Computed values

non-spin-polarized r2SCAN+rVV10//rev-vdW-DF2 in VASP gives the surface reaction SiCl(ads) → Cl(ads) + Si(ads) on Rh(100) (remark: the same calculation in rev-vdW-DF2 missed its lab check; these minima needn't be the lowest) a forward energy barrier measured from the nearest reactant-side minimum along the reaction path of 0.821 eV and a reverse E_a from the product-side minimum next to the TS of 1.103 eV.
RPBE gives BP (F-43m, cubic) (under [100] uniaxial tensile stress) (remark: the same calculation in r2SCAN missed its lab check; in r2SCAN an instability sets in before the peak) a tensile σ_ideal (first true-stress peak) of 65.4 GPa.
r2SCAN+rVV10//rev-vdW-DF2 gives adsorbed SiH3SiH2SiH2 on Si-terminated NiSi2(111) carrying 15.6 pre-adsorbed Ni per nm² (supercell area of 1.15 nm²) (remark: the same calculation in rev-vdW-DF2 missed its lab check on clean surfaces; an adsorbate has partly split; an adsorbed state may be short-lived) a formation energy relative to SiH4(g) and H2(g) of -4.33 eV.
LAK on r2SCAN geometries gives an O atom (bonded to 2 In and 1 Ga at 1.84 to 2.12 Å) in amorphous mixed oxide of indium, gallium and zinc in the atomic proportions 10:1:1 (quenched, defect-free, sample ID 5) (remark: such values missed their lab check; a learned potential made the glass) a nuclear quadrupole coupling constant C_Q of ¹⁷O of 4.90 MHz.
BEEF-vdW on rev-vdW-DF2 geometries gives an ordered monolayer of the phosphonic acid C18H39O3P (R-PO(OH)2 → RPO3H* + ½ H2, R = octadecyl) on adsorbate-free W(110) surface (coverage 4.04 molecules nm⁻², 2 per surface cell) (remark: not checked against measurements) a per-molecule reaction energy ΔE_r (from the uncoated surface and gaseous reactant, ΔE_r < 0 favorable) of -3.43 eV and a surface work function prior to functionalisation of 5.07 eV.
r2SCAN predicts that cleavage along a (001) plane doped with Ru at Mo sites in MoSi2 (I4/mmm, tetragonal) (C11b structure with 2.44 Ru atoms per nm² (equivalently 1 per 4 2D primitive cells), neutral cell, separation between planes 1.33 Å apart, both cleavage faces terminated by Si) has a traction at a rigid opening displacement of 2.2 Å of 4.42 GPa.
r2SCAN on HSE06 geometries predicts that the Al_Y–Al_Y pair in C-type Y2O3 (charge +1, spin 1/2, on the Y site with 6 O at a mean 2.28 Å and the Y site with 6 O at a mean 2.28 Å, about C1 symmetry, nucleus: Y with 6 O at 2.22 to 2.38 Å, 4.68 Å from the atom with the most spin) (remark: a lower, rearranged state exists; the isotropic part lacks core polarization) has an isotropic hyperfine constant a of yttrium-89 of -2.13 MHz and an anisotropic ⁸⁹Y hyperfine parameter b (A∥ = a + 2b) of -1.14 MHz.
HSE06-D3(BJ) on r2SCAN+rVV10 geometries predicts that one oxygen atom on free-standing monolayer hexagonal BN with a six-atom pore (one missing hexagon) (remark: barely checked against measurements) has a BE at the most stable site (vs. gas-phase atom, positive if bound) of 5.31 eV, a deepest-site binding energy relative to ½ O2 (negative if favourable) of -2.63 eV and a ΔE vs a pristine-sheet adatom (deepest site) of -3.92 eV.
DD-r2SCAN predicts that the N_O–Zn_Sn pair in rutile SnO2 (P4_2/mnm, tetragonal) (most stable configuration of each charge state) (remark: the supercell may bias an open shell's anisotropy; not checked against measurements) has a slope of the defect formation energy versus biaxial strain in the (001) plane (tensile positive) for charge state 0 of 27 meV/%, a rate of change of the formation energy with uniaxial-stress tensile strain along [100], q = 0, lowest value over orientations of -38 meV/% and a dE_f/dε for uniaxial stress ∥ [100] (ε > 0 in tension, q = 0, max. over orientations) of 49 meV/%.
PBEsol on r2SCAN geometries gives vacancy-mediated migration of Hf in Re (P6_3/mmc, hexagonal) (substitutional on the Re site, paired with V_Re) (remark: not checked against measurements) an E_m in the (001) plane of 1.76 eV, an upper bound on the migration barrier for three-dimensional diffusion of 1.88 eV, a highest saddle-point energy for solute jumps, relative to the most stable solute–vacancy pair of 0.15 eV and a binding energy of the solute–vacancy pair (positive values mean binding) of 0.54 eV.
HISS predicts that V_O in alpha-quartz GeO2 (P3_121, trigonal) (spin-polarized, total moment 1 μB at charge state +1 and 0 μB at charge state 0, not the lowest-energy structure but a metastable one at charge state 0) (remark: one charge is never the lowest (negative U); such values missed their lab check) has a 0 K emission peak width (FWHM) for capture of a CBM electron by the +1 charge state of 0.54 eV and an emission linewidth at 0 K for hole capture by the 0 charge state of 0.54 eV.
HSE06 predicts that an O vacancy decorated with 2 H atoms in the interfacial region of Al2O3 on GaN(0001) (0.8 Å into amorphous Al2O3 from interface 1 (Ga face, (0001), of GaN)) (remark: one site in one model) has a total spin magnetic moment (q = +1) of 1 μB and a highest Hirshfeld atomic spin density, on H, q = +1 of 0.23 μB.
r2SCAN gives an O vacancy with added NH near the interface of Al2O3 on Al0.25Ga0.75N(0001) (0.8 Å into the amorphous Al2O3 from interface 1, the Ga face, (0001), of Al0.25Ga0.75N against Al2O3) (remark: one site in one model; a nearby site is lower; a lower state of another sort isn't counted; a lower structure may be missing; not checked against measurements) a passivation ΔE referenced to molecular N2 and H2, midgap Fermi level of Al0.25Ga0.75N, negative if exothermic of -1.93 eV and a passivation reaction energy (negative if exothermic) from NH3, releasing H2 (Fermi level at mid-gap of Al0.25Ga0.75N) of -0.94 eV.
r2SCAN with semicore states gives an O atom (bonded to 2 Ga and 1 Zn at 1.79 to 1.90 Å) in amorphous oxide of Ga and Zn in the atomic ratio 2:1 (quenched, defect-free, sample ID 4) (remark: such values missed their lab check; a learned potential made the glass) a nuclear quadrupole coupling constant C_Q of ¹⁷O of 5.54 MHz.
r2SCAN on r2SCAN+rVV10 geometries gives an F atom (bonded to Hf of the surface; accepting an H bond from N; one of 2 alike) of reacted ClF3 (split into ClF (with no bond to the surface) and 2 × F (on Hf)) on aminated (001)-oriented monoclinic HfO2 with surface densities of 3.8 nm⁻² for bridging NH2 and 3.8 nm⁻² for bridging OH (coverage = 0.95/nm2) (remark: the surface is metastable, as it has a lower form; other products may be lower) a ground-state Bader charge of F of -0.76 e, a q_Bader(F) with the core hole (hole charge included) of 0.00 e and a change in adsorbate Bader electron population from the ground state to the core-hole state (overestimates electron transfer) of 0.22.
G0W0@ωB97X-D3(BJ)//ωB97X-D3(BJ) gives gaseous MnO(OH) (name: hydroxooxomanganese) (remark: not checked against measurements; spin-contaminated) a binding energy of occupied level 13, counted from the highest, with levels of like energy grouped of 17.0 eV, a binding energy of occupied level 14, counted from the highest, with levels of like energy grouped of 27.3 eV, a binding energy of occupied level 15, counted from the highest, with levels of like energy grouped of 29.0 eV and a binding energy of occupied level 16, counted from the highest, with levels of like energy grouped of 30.0 eV.
HSE06 on r2SCAN+rVV10 geometries predicts that a 6-layer stack of WSe2 in AbA CaC AbA BcB AbA BcB stacking (sites lettered from the bottom, anions in capitals) (remark: not checked against measurements) has a proportion of the valence-band-edge state localised in layer 6 from the bottom of 5 %, an E_CBM(0.56 Γ→K) − E_vac (top side) of -3.652 eV, a CBM weight on layer 1 from the bottom of 10 %, a CBM weight on layer 2 from the bottom of 31 %, a CBM weight on layer 3 from the bottom of 29 % and a CBM weight on layer 4 from the bottom of 17 %.
RPBE//rev-vdW-DF2 gives the reaction Ru(Me-amd)2(CO)2(g) + 4 NH3(g) → Ru(s) + 8 HCN(g) + 2 CO(g) + 11 H2(g) (Me-amd: N,N'-dimethylacetamidinate) (remark: this method missed its lab check, putting depositions too far uphill) a thermodynamic driving force as ΔG of reaction at 300 °C, each gas at 1 bar of 0.29 eV.
PBEsol gives layered hexagonal (held flat) Zn0.67Mg0.33O with Ce on 4.17% of the cation sites and compensating vacancies on 4.17% of the cation sites (stress-free, one quasi-random Zn28Mg16Ce2O48 cell) (remark: not checked against measurements) an a-axis length of 3.467 Å and a unit-cell dimension along the c axis of 4.414 Å.
r2SCAN with HSE06 band edges predicts that Ag on Nb's site in ferroelectric LiNbO3 (R3c) (in the growth that favours it most, with chemical potentials relative to the elements of 0 eV for Ag and -7.72 eV for Nb) (remark: not checked against measurements) has a defect formation energy at the valence band maximum (q = -1) of 6.94 eV, a defect formation energy at the valence band maximum (q = -2) of 9.00 eV, a defect formation energy at the valence band maximum (q = -3) of 11.59 eV, a defect formation energy at the valence band maximum (q = -4) of 14.73 eV and a defect formation enthalpy with the Fermi energy at midgap of 3.97 eV.
PBEsol gives CaO:Be (rock salt, 8 Be_Ca in 16 f.u.) (single-domain crystal at 0 K modeled by one zero-stress SQS, strain held fixed, space group P1, pseudocubic lattice constants a ≤ b ≤ c) (remark: not checked against measurements; the rock-salt cell is probably only metastable; the rock-salt cell is partly reconstructed) an effective k value along c over ±1 MV/cm of 12.5, a field-induced polarization at 1 MV/cm along the c axis of 1.02 μC/cm² and a c-axis energy storage density (ESD) at 1 MV/cm of 0.51 J/cm³.
DD-RSH-CAM gives Pd_i in zincblende GaP (F-43m, cubic) a closest palladium–phosphorus distance, charge state 0 of 2.39 Å.
RPBE//r2SCAN+rVV10 predicts that the etch step *AlF + HCl(g) → *AlF-Cl + H (on 1 N), where Cl is shared with Al (HCl splitting its H-Cl bond) on AlN(0001), with three F for every four top Al atoms (at a site with one Al that starts bonded to F at 1.67, N at 1.91, N at 1.93 and N at 1.93 Å, 1.00 nm² cell) (remark: not checked against measurements; the polar slab has an unscreened field) has an adsorption energy ΔE_ads of the unreacted species (more negative = more strongly bound) of -0.41 eV.
HSE06 gives an O vacancy with added NH near the interface of SiO2 on the polar faces of 4H-SiC (0.7 Å into the amorphous SiO2 from interface 2, the C face, (000-1), of 4H-SiC against SiO2) (remark: one site in one model; a metastable level; its rebonding leaves an atom further out short of a bond; this method missed its lab check) a defect level (-1/-2) above E_V of 4H-SiC of 2.98 eV.